Formula & Space group & Functional & Magnetization M [μ_B/atom] \\
\hline
Rb2MoS3 & P-1, #2 & r2SCAN+rVV10 & 0.00 \\
Cr3Ni & Cmmm, #65 & DFT (r2SCAN) & 0.00 \\
FeAs2O6 & C2/m, #12 & r2SCAN+U & 0.00 \\
K2FeF5·H2O & C2/c, #15 & r2SCAN+U & 0.00 \\
Hf3NbFe4 & P4/mmm, #123 & DFT (r2SCAN) & 0.00 \\
CrPd9Bi2 & P4/mmm, #123 & DFT (r2SCAN) & 0.00 \\
NbCrB2 & Amm2 & DFT (r2SCAN) & 0.00 \\
PuOF2 & C2/c, #15 & DFT (r2SCAN) & 1.00 \\
CsBaNpBr6 & P-31c & r2SCAN+U & 0.44 \\
W4FeIr5 & P4/mmm, #123 & DFT (r2SCAN) & 0.00 \\
HfNiRhIr & Pmmm, #47 & DFT (r2SCAN) & 0.11 \\
Na4Co7O14 & P-6, #174 & r2SCAN+U & 0.00 \\